First-principles data

| Compound | Symmetry | System | Theory | Remark | Result |
|---|---|---|---|---|---|
| CrMn2Si | #225 | (110) surface plane, 9.8-Å-thick slab | SevenNet-l3i5 (machine-learned potential) | - | E_surf 2.3 J m-2 |
| Ta2Nb | #164 | - | PET-MAD-S 1.6 (machine-learned potential) | - | elastic constant C44 21.86 GPa; ν_VRH 0.402; longitudinal sound velocity vl (polycrystalline) 3.402 km/s; vt (polycrystal) 1.379 km/s; Debye temperature (elastic) 176.7 K |
| Zr2Co2Au | #127 | (100) surface plane, 3.4-Å-thick slab | PBEsol+SOC | - | magnetic moment 0.2 Bohr magnetons per atom |
| Sc2Fe3Al | #194 | - | PBEsol | - | elastic constant C13 86.44 GPa; elastic constant C33 225.8 GPa; elastic constant C44 39.76 GPa; highest spin magnetic moment among all atomic sites 1.408 μ_B; ν_VRH 0.325; longitudinal sound velocity vl (polycrystalline) 6.046 km/s |
| In6NAs5 | #8 | - | HSE06 | - | computed HOMO-LUMO energy gap ΔEHL 0.028 eV |
| SrBeSbH | #156 | (11-20) surface plane, 8.4-Å-thick slab | HSE06 | - | E_surf 0.7 J m-2 |
| Pb3CdSSe3 | #1 | neutral Cd(Pb) center (site 1 of 3), 32-atom host supercell | DD-RSH-CAM | - | computed widest band gap in the vicinity of the Fermi level 1.397 eV; computed HOMO-LUMO energy gap ΔEHL 1.397 eV |
| Hf2Te | #12 | (100) surface plane, 22.6-Å-thick slab | PBEsol | - | density of states N(E) averaged over approximately EF ± 0.2 eV 0.768 states/eV per atom |
| AlNbC2 | R-3m | (10-10) surface, 9.0 Å film | r2SCAN+SOC | - | work function 4.5 eV |
| In3AlSb4 | #156 | neutral Sb(In) center (site 1 of 3), 32-atom host supercell, chemical potentials taken from the elemental phases | MS1 | doubtful: it includes the strain energy of another functional's geometry | formation energy E_f 1.4 eV |
| NbReS4 | #2 | Bi(Nb) center, 1 of 6 replaced | rVV10 | - | density of states N(E) averaged over approximately EF ± 0.4 eV 0.348 states/eV per atom |
| Mg2Sc3Cu | #123 | Pb(Mg) center, 1 of 8 replaced | HSE06 | - | density of states N(E) averaged over approximately EF ± 0.4 eV 0.566 states/eV per atom |
| VPtSe3Te | #6 | ultrathin sheet, 1 ML | r2SCAN+D3(BJ) | doubtful | work function 5.3 eV |
| Pb4SSe3 | #11 | (001) surface plane, 12.1-Å-thick slab | PBEsol | - | E_surf 0.2 J m-2 |
| Y3Sc5N8 | C2/m | - | HISS | - | computed widest band gap in the vicinity of the Fermi level 1.518 eV; computed HOMO-LUMO energy gap ΔEHL 1.518 eV |
| InGa3Al2As6 | C2 | - | r2SCAN+D3(BJ)-ATM | - | computed minimum vertical band gap 1.259 eV |
| PdAgZn2 | #225 | (110) surface plane, 10.8-Å-thick slab | PBEsol | - | work function 4.7 eV |
| Sn3Ge3Si4 | Cm | Al substituting for Ge (next to 1 Ge, 1 Si and 2 Sn), 1 in 9 | HSE06 | - | computed widest band gap in the vicinity of the Fermi level 0.273 eV; computed HOMO-LUMO energy gap ΔEHL 0.000 eV |
| Ti2CrRh | P4/mmm | neutral Ti-on-Cr antisite, 32-atom cell | WC | - | density of states N(E) averaged over approximately EF ± 0.4 eV 0.825 states/eV per atom |
| MoRh | #123 | (110) surface plane, 11.5-Å-thick slab | r2SCAN | - | E_surf 3.0 J m-2 |
| BeZn3Se4 | P-43m | Sb substituting for Zn, 1 in 12 | DD-r2SCANH | - | computed HOMO-LUMO energy gap ΔEHL 1.521 eV; cell spin magnetic moment 1 μ_B; highest spin magnetic moment among all atomic sites 0.344 μ_B |
| SrScPt2In | #119 | - | HSE12s | - | density of states N(E) averaged over approximately EF ± 0.4 eV 0.503 states/eV per atom |
| NaBTiO4 | #82 | Sr(Na) center, 1 of 5 replaced | PBEsol | - | cell spin magnetic moment 1 μ_B; highest spin magnetic moment among all atomic sites 0.269 μ_B |
| Zn3SSeTe | #5 | In(Zn) center (next to 2 S and 2 Se), 1 of 15 replaced | PBEsol | doubtful: it relaxed to a cell whose proportions differ from the given one's by over 8% | cell spin magnetic moment 0.740 μ_B; highest spin magnetic moment among all atomic sites 0.170 μ_B |